Simulation summary

At the DFT-r2SCAN level, double perovskite LiBa2IO6 shows a mean atomic volume of 13.8 Å³ per atom.